Computed values

FeAsS [P21/c], (010) surface, 8.4 Å film
functional: r2SCAN meta-GGA
remark: doubtful: it includes the strain energy of another functional's geometry
surface energy per unit area: 1.30 J/m²

beta-brass (CuZn) [Pm-3m, No. 221], (110)-oriented surface, 10.5 Å film
functional: MACE-MPA-0 (machine-learned potential)
surface energy per unit area: 1.04 J/m²

TaMoN2 [P3m1], (11-20) surface, 7.7 Å film
functional: r2SCAN meta-GGA
remark: doubtful: it includes the strain energy of another functional's geometry
surface energy per unit area: 1.14 J/m²

RuIr [R-3m, No. 166], (11-20)-oriented surface, 5.4 Å film
functional: DFT (PBEsol)
surface energy per unit area: 3.38 J/m²

rutile TiO2 [P42/mnm], (001) surface, 4.4 Å film
functional: DFT (PBEsol)
surface energy per unit area: 2.10 J/m²
observed: TiO2 (rutile, P42/mnm): mean surface energy 2.2 J/m² (surface enthalpy)

K4PtNi [R-3m], (11-20) surface, 8.0 Å film
functional: DFT (PBEsol)
surface energy per unit area: 0.25 J/m²

TaNbAsP [Imm2, No. 44], (010)-oriented surface, 5.1 Å film
functional: revPBE
remark: doubtful: it includes the strain energy of another functional's geometry
surface energy per unit area: 2.39 J/m²

Mo₂CoS₄ [C2/m, No. 12], (110)-oriented surface, 9.2 Å film
functional: DFT (PBE)
surface energy per unit area: 0.84 J/m²

NbIrSi [Pnma, No. 62], (001)-oriented surface, 14.5 Å film
functional: revPBE
remark: doubtful: it includes the strain energy of another functional's geometry
surface energy per unit area: 2.81 J/m²

HgCd₂S₂Se [P3m1, No. 156], (11-20)-oriented surface, 8.4 Å film
functional: PET-OMat-S (machine-learned potential)
surface energy per unit area: 0.24 J/m²

cubic boron nitride, (110)-oriented surface, 6.4 Å film
functional: r2SCAN meta-GGA
surface energy per unit area: 2.99 J/m²

In₂AlPSb₂ [Cm, No. 8], (010)-oriented surface, 8.8 Å film
functional: DFT (PBEsol)
surface energy per unit area: 0.54 J/m²

Hf₃Zr₂TiN₆ [C2/m, No. 12], (100)-oriented surface, 9.5 Å film
functional: r2SCAN meta-GGA
remark: doubtful: it includes the strain energy of another functional's geometry
surface energy per unit area: 2.82 J/m²

Cu₂InScO₄ [P-3m1, No. 164], (11-20)-oriented surface, 6.5 Å film
functional: SevenNet-l3i5 (machine-learned potential)
surface energy per unit area: 0.79 J/m²

Hg₂AsI [R3m, No. 160], (11-20)-oriented surface, 9.0 Å film
functional: DFT (PBEsol)
surface energy per unit area: 0.10 J/m²

C11b Hf₂Cu, (110)-oriented surface, 6.6 Å film
functional: SevenNet-l3i5 (machine-learned potential)
surface energy per unit area: 1.38 J/m²